Simulation summary

compound, symmetry, method, density of states within about 0.4 eV of the Fermi energy [states/eV per atom]
RhAg2Ir4, Cmcm, HSE, 0.752